Mg₄SSe₂Te [Cm, #8]; HSE06@PBE; calculated maximum bandgap in the neighbourhood of the Fermi energy: 2.784 eV; calculated E_gap (HOMO-LUMO): 2.784 eV
Mg₂Zn₅O₇ [R3m, #160], neutral Liᵢ defect, 42-atom supercell; DFT-PBE; calculated maximum bandgap in the neighbourhood of the Fermi energy: 0.682 eV; calculated E_gap (HOMO-LUMO): 0.000 eV
B₄NP₃ [Pmm2, #25], neutral V_P defect (site 2 of 2), 32-atom supercell; PBE+D3; calculated maximum bandgap in the neighbourhood of the Fermi energy: 1.007 eV; calculated E_gap (HOMO-LUMO): 0.000 eV
MgCdZn2S4 [P3m1], Al substituting for Cd, 1 in 4; PBEsol+D3(BJ); calculated maximum bandgap in the neighbourhood of the Fermi energy: 2.067 eV; calculated E_gap (HOMO-LUMO): 0.000 eV